r2SCAN+rVV10 with HSE06 band edges run on P42/mnm IrO2(100) contact on Fd-3m La2Zr2O7(110) (remark: this method failed a lab check: a barrier's change between two metals on one substrate) finished: electron barrier = 3.39 eV, hole barrier = 2.15 eV
r2SCAN+rVV10 with HSE06 band edges run on Fm-3m Al(111) contact on Immm K2PtS2(001) (remark: this method failed a lab check: a barrier's change between two metals on one substrate) finished: electron barrier = 1.85 eV, hole barrier = 0.559 eV
r2SCAN with HSE06 band edges run on Ba deposited on AlP(001) (remark: this method failed a lab check: a barrier's change between two contacts on one III–V crystal; this method failed a lab check: a barrier's change between two nitrides or other such compounds on Si or Ge) finished: electron barrier = 0.662 eV, hole barrier = 1.60 eV
r2SCAN+rVV10 with HSE06 band edges run on Im-3m Mo(111) contact on I41/a SrMoO4(001) (remark: this method failed a lab check: a barrier's change between two metals on one substrate) finished: electron barrier = 0.580 eV, hole barrier = 4.60 eV
r2SCAN+rVV10 with HSE06 band edges run on P6/mmm NdGa2(10-11) contact on I-42d ZnCN2(100) (remark: this method failed a lab check: a barrier's change between two metals on one substrate; 4f levels left out) finished: electron barrier = 1.36 eV, hole barrier = 3.56 eV
r2SCAN+rVV10 with HSE06 band edges run on Ni(001) on CeO2(111) (fluorite structure) finished: electron barrier = 0.830 eV
r2SCAN+rVV10 with HSE06 band edges run on Fm-3m ZrN(100) contact on C2/m Lu2Si2O7(010), coincidence cell 2 (remark: this method failed a lab check: a barrier's change between two metals on one substrate) finished: electron barrier = 1.34 eV, hole barrier = 5.39 eV
r2SCAN+rVV10 with HSE06 band edges run on Pm-3m FeCo(110) on Fm-3m MgO(100), fit 2 (remark: this method failed a lab check: a barrier's change between two metals on one substrate) finished: electron barrier = 3.32 eV, hole barrier = 3.37 eV
r2SCAN+rVV10 with HSE06 band edges run on Cd(0001) on In2O3(0001) (corundum structure) finished: electron barrier = -0.458 eV
r2SCAN+rVV10 with HSE06 band edges run on Cmcm NbB(001) contact on Fm-3m CaO(100) (remark: this method failed a lab check: a barrier's change between two metals on one substrate) finished: electron barrier = 1.34 eV, hole barrier = 3.97 eV
r2SCAN+rVV10 with HSE06 band edges run on Fm-3m Pd(100) on I4/mmm Ba4As2O(001) (remark: this method failed a lab check: a barrier's change between two metals on one substrate) finished: electron barrier = 0.255 eV, hole barrier = 0.878 eV
r2SCAN+rVV10 with HSE06 band edges run on Pm-3m VRh3(111) contact on Pnnm RuAs2(010) (remark: this method failed a lab check: a barrier's change between two metals on one substrate) finished: electron barrier = 0.0663 eV, hole barrier = 0.932 eV
r2SCAN+rVV10 with HSE06 band edges run on Pm-3m YZn(111) on Pnma ScAlO3(110), fit 3 (remark: this method failed a lab check: a barrier's change between two metals on one substrate) finished: electron barrier = 2.75 eV, hole barrier = 3.78 eV
r2SCAN+rVV10 with HSE06 band edges run on Fm-3m TiN(100) on F-43m ScPtSb(100) (remark: this method failed a lab check: a barrier's change between two metals on one substrate) finished: electron barrier = 0.807 eV, hole barrier = -0.0304 eV
r2SCAN+rVV10 with HSE06 band edges run on Fd-3m LiGa(110) on Fm-3m Na2Te(111), fit 2 (remark: this method failed a lab check: a barrier's change between two metals on one substrate) finished: electron barrier = 1.02 eV, hole barrier = 1.70 eV
r2SCAN+rVV10 with HSE06 band edges run on Pm-3m VIr3(110) contact on Pnma GdScO3(100) (remark: this method failed a lab check: a barrier's change between two metals on one substrate; 4f levels left out) finished: electron barrier = 2.86 eV, hole barrier = 3.42 eV